At the transition-state theory on r2SCAN+rVV10 level, the reaction Si-H + HCl → Si-Cl + H2 of one molecule with one Si-H bond in hydrogenated amorphous silicon, with 10% H (modelled as H12Si108) (at one 1.5 Å bond picked as typical, with the attacked Si bonded to H at 1.50, Si at 2.33, Si at 2.35 and Si at 2.48 Å, and the leaving H to 1 Si) (remark: not checked against measurements; a learned potential made the glass; some cells of the glass have a lower form; no tunnelling or back reaction) shows a reaction rate per bond at 400 °C in equilibrium with a gas reservoir at 1 bar (log10 of the value in s⁻¹) of -2.6 and a reaction rate per bond at 900 °C in equilibrium with a gas reservoir at 1 bar (log10 of the value in s⁻¹) of 1.1.
According to HSE06 (partly with r2SCAN force constants) + T-matrix and Boltzmann transport, a F_i center in cubic diamond (C) (charge state -1, free-carrier scattering neglected, defect concentration 1 × 10²⁰ cm⁻³) (remark: the same calculation in r2SCAN missed its lab check on dopants that give free carriers; may not be converged in the phonon mesh; from a small supercell, whose images affect the defect strongly; rough, as an atom is too loosely held to be harmonic) has a 200 K lattice thermal conductivity of 1700 W/mK, a 400 K lattice thermal conductivity of 767 W/mK and a 600 K lattice thermal conductivity of 574 W/mK.
According to r2SCAN ΔSCF on r2SCAN+rVV10 geometries, a surface O atom (bonded to Si, and to B of the adsorbate; 0.1 Å below the adsorbate-free surface's top heavy atom; one of 2 alike) beside the adsorbed product of the step O-H* + O-BCl2* → (O)2BCl* + HCl (earlier: BCl3 binds at O-H and loses Cl as HCl) on hydroxylated α-cristobalite SiO2(101) (single silanols, 4.9 OH/nm²) (0.61 nm⁻² coverage) (remark: its lab check passed, but had no case like this; the product may have lower forms) has an E_B(O 1s) (adsorbate-free surface E_vac = 0, calibrated to one experimental line) of 538.41 eV, an O 1s binding energy shift relative to the substrate peak of 0.44 eV, an initial-state contribution to the substrate-referenced oxygen 1s binding-energy shift of 0.31 eV and a final-state (screening) contribution to the O 1s binding energy shift from the substrate line of 0.13 eV.
At the DFT-r2SCAN level, the N_O-Si_Hf associate in ordered Hf0.5Zr0.5O2 (space group Pc, no. 7) (polar orthorhombic phase, Hf and Zr in alternate (001) planes, charge +2, at a 4-fold site of O, C1 symmetry, local vibrational mode: the 2nd highest of 4) (remark: its lab check passed, but had no case like this) shows a harmonic wavenumber ν̃ of 919 cm-1, a harmonic LVM frequency ω with ³⁰Si instead of ²⁸Si as the defect Si atom of 907 cm-1 and a harmonic LVM frequency with one ¹⁶O located 1.64 Å from the defect Si replaced by ¹⁸O of 903 cm-1.
At the DFT-HSE06 level, Ge on Al's site next to O on N's site in wurtzite AlN (space group P63mc) (charge -1, spin 1/2, about C1 symmetry, nucleus: Al with 1 O at 1.84 Å and 3 N at 1.90 to 1.96 Å, 2.77 Å from the atom with the most spin) (remark: this charge is never the stable one) shows a net spin within the atom's Voronoi cell of 0.118 electrons, a N_s↑ − N_s↓ in the atom's PAW sphere of 0.007 electrons, a site-projected net spin of p character (PAW sphere) of 0.022 electrons and a d contribution to the site's PAW-sphere spin magnetisation of 0.012 electrons.
According to rev-vdW-DF2, the reaction MoF5* → MoF4* + F* on Si-terminated Mo3Si(110) precovered with 17.7 Si per nm² (1.35 nm² cell) (remark: this method missed its lab check on clean surfaces' barriers; the barrier may be too high, as the path starts above the reactants' lowest state; the surface itself rearranges; the search may have missed a lower arrangement of the layer; the barrier may be too low, as DFT didn't follow the whole path) has a transition-state energy relative to the gas-phase reactant of -1.63 eV and a change in apparent activation energy relative to the clean surface, both measured from the gas phase of 1.06 eV.
According to HSE06 (partly with r2SCAN force constants) + T-matrix, a Mg_In center in InP (in the q = -1 charge state) (remark: not checked against measurements; the defect's scattering is probably a little low; a charged defect's resonance can depend on the cell's size; the change in the bonds probably reaches beyond the atoms calculated) has a lowest frequency of resonant phonon scattering, identified from phase shifts, sharp or broad of 3.1 THz.
At the RPBE level, H interface diffusion at the Ru(0001) ∥ TiN(111) CSL interface (N termination) (domain-matched at 16:13 surface unit cells, 13.9° twist, TiN carrying strains of 0.3% and 0.3%) (remark: the same calculation in r2SCAN missed its lab check; an idealized interface) shows an energy of substitutional H relative to the lowest-energy H configuration there of 0.17 eV and an energy of interstitial H above the most favourable H configuration there of 0.00 eV.
According to DD-r2SCAN, the W_In-Zn_Ga associate in monoclinic InGaZnO4 (space group P2/m, no. 10) (ordered-cation cell, In site, coordination number 6 (O), d_avg = 2.19 Å, M = 1 μB (q = +1), M = 2 μB (q = 0), metastable at q = +1) (remark: such barriers missed their lab check, and real ones can be far lower) has a classical electron capture barrier at charge +1 from the configuration coordinate diagram of 0.02 eV, a Marcus barrier for electron capture in charge state +1 of 0.02 eV and a Marcus barrier for hole capture in charge state 0 of 1.39 eV.
At the r2SCAN + harmonic transition-state theory level, S migration by the interstitial mechanism in TaN (space group P-62m) (at rest S takes a site of N and pushes that atom out, in the fastest direction, along [001], under 1 bar of S2, as if the solution stayed dilute and no compound formed) (remark: not checked against measurements; the small cell strains the interstitial, raising its energy; the small cell strains the saddle, raising its energy; one saddle of the network is mostly a move of host atoms, with an assumed prefactor; a lower path may have been missed) shows a log10 P (permeability in atoms/m/s, T = 100 °C) of -99.0, a log10 P (permeability in atoms/m/s, T = 400 °C) of -47.5 and a log10 P (permeability in atoms/m/s, T = 800 °C) of -23.5.
At the HSE06 on r2SCAN geometries level, a Ga atom (bonded to 4 O at 1.80 to 1.91 Å) (the 3rd highest in coupling of 3 such) in a-In-Ga-O (cation ratio In:Ga = 1:2) (quenched structure 7, no defects) (remark: such values missed their lab check; a learned potential made the glass; the sign means little, as η is near 1) shows a ⁷¹Ga QCC (C_Q) of -19.9 MHz.
According to DFT-r2SCAN, diffusion of the pair of substitutional Mg and a vacancy on Al sites along the Σ3 (112)[1-10] symmetric tilt grain boundary in L12 Al3Sc (remark: not checked against measurements) has a segregation energy relative to the same defect in bulk Al3Sc (negative = favourable) of -0.60 eV.
At the DFT-r2SCAN level, an O atom (bonded to 3 In and 1 Zn; 3.68 Å from the defect) at interstitial H (charge -1; as a hydroxyl; nearest metals Zn at 2.4 Å, Zn at 2.4 Å, Zn at 2.5 Å, In at 2.5 Å and In at 3.1 Å) in a-In-Zn-O (cation ratio In:Zn = 5:1) (remark: not checked against measurements; a learned potential made the glass; metals trap two of the electrons, and in HSE06 such forms are almost never as stable as charge +1; includes a lasting rearrangement of the glass; without the cell's charged background, about 0.2 eV higher per unit of positive charge; with the core hole its sign may differ) shows an initial-state O 1s core-level binding energy shift relative to the O average in the defect-free film of 0.58 eV and an initial-state O 1s core-level binding energy shift relative to the same atom in the defect-free structure of -0.08 eV.
At the HSE06 on r2SCAN geometries level, a Ga atom (bonded to 4 O; to 5 O without the defect; 2.26 Å from the defect) at an O vacancy (charge +2; the missing O was bonded to 3 Ga; nearest metals Ga at 2.3 Å, Ga at 2.3 Å, Ga at 2.9 Å, Zn at 3.0 Å and Ga at 3.0 Å) in amorphous InGaZnO_x (In/Ga/Zn molar ratio 1/4/1) (remark: such values missed their lab check; a learned potential made the glass; includes a lasting rearrangement of the glass; the sign means little, as η is near 1) shows a ⁷¹Ga QCC (C_Q) of -14.7 MHz.
At the DD-PBE0 level, H_i in a-In-Sn-Zn-O (In:Sn:Zn = 1:1:1) (E_F at CBM, ½H2 as reference state, 150-atom structure no. 5) (remark: a learned potential made the glass; the activation energy is too high, to judge by measurements on In-Ga-Zn oxides) shows a formation plus migration energy for long-range diffusion, from the lowest-energy site, charge state +1 of 0.37 eV.
At the optB88-vdW//rev-vdW-DF2 level, the reaction (CH3)2NNH2* → CH3N(CH2)NH2* + H* on Rh(111) precovered with 1.9 (EtCp) per nm² (1.57 nm² cell) (remark: the same calculation in rev-vdW-DF2 missed its lab check on clean surfaces' barriers) shows an E_TS − E_IS, with the adsorbed reactant as initial state of 0.82 eV.
According to PW6B95-D3(BJ)//ωB97X-D3(BJ), the initial complex of Ta(CH3)F4 with Al(CH3)3 on the gas-phase ligand-exchange pathway to Ta(CH3)2F3 + Al(CH3)2F (spin multiplicity 1) (remark: not checked against measurements) has a H(298 K) − ΣH(free reactants, 298 K) of -44.5 kJ/mol.
At the r2SCAN + T-matrix level, a vanadium substitutional on Hf in monoclinic HfO2 (space group P21/c, no. 14) (in the q = +1 charge state) (remark: not checked against measurements; the defect's scattering is probably a little low; a charged defect's resonance can depend on the cell's size; the host's anharmonic force constants fit less well than usual) shows a lowest frequency of resonant phonon scattering, identified from phase shifts, sharp or broad of 6.3 THz.
At the r2SCAN ΔSCF level, the N_S-Ta_Mo associate in 2H-MoS2 (space group P63/mmc, no. 194) (2H polytype, at the measured lattice, charge 0, atom: Ta with 1 N at 2.02 Å and 5 S at 2.45 to 2.49 Å, part of the defect) (remark: such values missed their lab check, which had only other elements; the frozen core may make Ta's shifts 10 to 20% too large) shows a Ta 4f core-level shift with respect to Ta_Mo in the -1 charge state of 0.41 eV, an initial-state Ta 4f binding-energy shift with respect to the Ta_Mo defect with charge -1 of 0.43 eV and a final-state contribution to the Ta 4f core-level shift relative to Ta on the Mo site in charge state -1 of -0.02 eV.
According to r2SCAN+rVV10, an O atom (in C5H13O2Si; bonded to C and Si, and to W of the surface; one of 2 alike) of reacted Si(nPr)(OMe)3 (split into C5H13O2Si (on W) and CH3O (on W)) on pristine tungsten (110) substrate (0.67 nm⁻² coverage) (remark: other products may be lower) has a bond distance R(O–C) of 1.43 Å, a bond distance R(O–Si) of 1.74 Å, an interatomic distance of the O-W bond (adsorbate to substrate) of 2.18 Å and a height above the topmost non-hydrogen atom of the adsorbate-free surface of 2.3 Å.
At the transition-state theory with Eckart tunneling on ωB97M-V//ωB97X-D3(BJ) level, the gas-phase protolysis Rh(EtCp)(CO)2 + HCOOH → Rh(HCOO)(CO)2 + EtCpH (EtCpH: 1-ethylcyclopentadiene) (remark: this method missed its lab check on rates; part of the path wasn't followed, so the barrier may be higher) shows a log10 k at 100 °C (high-pressure limit, k in cm³ molecule⁻¹ s⁻¹) of -28.3, a log10 k at 200 °C (high-pressure limit, k in cm³ molecule⁻¹ s⁻¹) of -25.6, a log10 k at 300 °C (high-pressure limit, k in cm³ molecule⁻¹ s⁻¹) of -23.8 and a log10 k at 400 °C (high-pressure limit, k in cm³ molecule⁻¹ s⁻¹) of -22.5.
At the r2SCAN+rVV10 level, the etch step F2(g) → F (on a further H) + F (on the site's neighbour Si), with the surface's C-Si and C-H parted, which frees HF (the first reaction of F2 near the C-Si back bond of (*Si)3CH) on SiC (4H polytype, (000-1) surface, each top C singly H-terminated) (computational cell spanning 0.98 nm² in the surface plane) (remark: on the hexagonally stacked one of this polytype's two terraces; the path was followed in a higher electronic state) shows a vibrational zero-point correction to the product energy with respect to the infinitely separated reactants of 0.05 eV.
At the binary-encounter-Bethe (BEB) theory on Hartree-Fock orbitals with an ωB97M-V threshold level, gaseous Co(CO)3(NO) (name: tricarbonyl(nitrosyl)cobalt) (remark: not checked against measurements; its ionization threshold is unsure; spin-contaminated) shows a Maxwell-averaged electron ionisation rate coefficient ⟨σv⟩ at T_e = 2 eV of 3.4e-16 m³/s, a Maxwell-averaged electron ionisation rate coefficient ⟨σv⟩ at T_e = 3 eV of 2.1e-15 m³/s and a Maxwell-averaged electron ionisation rate coefficient ⟨σv⟩ at T_e = 5 eV of 1.2e-14 m³/s.
At the r2SCAN+rVV10//rev-vdW-DF2 level, HCOOH* → CHOH* + O* on Cp-precovered Ru(0001) (1.3 Cp/nm²) (1.59 nm² of surface per periodic cell) (remark: the same calculation in rev-vdW-DF2 missed its lab check on clean surfaces' barriers; the clean surface's cell may differ in width) shows a change in apparent activation energy relative to the clean surface, both measured from the gas phase of 0.28 eV.
At the DFT-HSE06 level, interstitial H near the interface of SiO2 on Si0.5Ge0.5(001) strained to Si (4.0 Å into the Si0.5Ge0.5 from interface 2, bonded to 2 Si at charge +1, bonded to 1 Si at charge -1) (remark: one site in one model) shows a total spin magnetic moment (q = 0) of 1 μB, a minimum bond length at the H atom (H–Si bond), charge state 0 of 1.536 Å, a q_IAO(H), charge state 0 of -0.10 e and a Hirshfeld spin population of the most spin-polarized atom, Ge, charge state 0 of 0.36 μB.
According to ωB97M-V/C-PCM//B3LYP-D4, the W–N hydrolysis step in wet etching of surface-oxidized tungsten nitride by aqueous acid (H3O⁺ on the WO2(OH)-NHWO2OH cluster) (microsolvated by 3 additional H2O, c(etchant) = 1 mol/L, bond hydrolysis) (remark: this method missed its lab check; includes the metal's uptake of water; the metal may hold too few waters; forms with a further bridge, which can be much lower, were left out) has a G_rel of the reactant complex (RC) at 25 °C, with the infinitely separated reactants set to zero of -77.7 kJ/mol, a G(TS) − ΣG(isolated reactants) for W–N bond cleavage at 25 °C of -24.6 kJ/mol and a Gibbs free energy of the product complex relative to the separated reactants at 25 °C of -113.3 kJ/mol.
According to DFT-r2SCAN, an O atom (bonded to 3 In; to 4 In without the defect; 3.00 Å from the defect) at an O vacancy with one H 2.3 Å away (charge -1; as H on metal; the missing O was bonded to 2 In and 2 Ga; the metals nearest to the vacant site are In at 1.8 Å, Ga at 2.2 Å, In at 2.4 Å, Ga at 2.4 Å and In at 2.8 Å) in amorphous InGaZnO_x (In/Ga/Zn molar ratio 3/2/1) (remark: such values missed their lab check; a learned potential made the glass; metals trap two of the electrons, and in HSE06 such forms are almost never as stable as charge +1) has an oxygen-17 quadrupolar coupling C_Q of 3.33 MHz and a η_Q of 0.38.
According to RPBE on r2SCAN geometries, vacancy-mediated migration of Re in cubic RuTi (space group Pm-3m, no. 221) (substituting for Ti, as a complex with a vacant Ti site) (remark: the same calculation in r2SCAN missed its lab check; may not be converged with the cell's size) has a Q at fixed vacancy concentration of 3.14 eV.
At the B2GP-PLYP-D3(BJ)//ωB97X-D3(BJ) level, the gas-phase dissociation PtMe2(PMe3) → PtMe2 + PMe3 (remark: not checked against measurements) shows a 0 K bond dissociation energy of 1.88 eV.
At the r2SCAN+rVV10 level, polar o-Hf0.75Zr0.25O2 with 3.12% of the cations replaced by Ca and 1.56% of the O sites left vacant as compensation (σ = 0, Hf23Zr8CaO63 SQS (one configuration), homogeneous P reversal through P4_2/nmc) shows an average anion displacement relative to the cations of 0.535 Å and an average dynamical charge per anion along the switching path of -1.96 e.
According to RPBE, a RuAl bicrystal (CsCl structure type) with Ru atoms replaced by Ti at its Σ9 (221)[1-10] symmetric tilt boundary (1.25 solute atoms/nm²) (remark: not checked against measurements) has a minimum E_seg with respect to an equivalent bulk RuAl site (negative if bound) of -0.89 eV.
According to r2SCAN+rVV10, Er_Al at the 180° (11-20) domain wall in wurtzite AlN (wall: armchair IDB, defect charge: 0, wall area per defect: 107 Å²) has a shortest erbium bond at the most stable domain-wall position of 2.14 Å, a net atomic charge of Er from Bader analysis, most stable site at the DW of 1.90 e, a shortest bond length of Er in the energetically favoured domain of 2.14 Å and a q_Bader(Er) in the preferred domain of 1.89 e.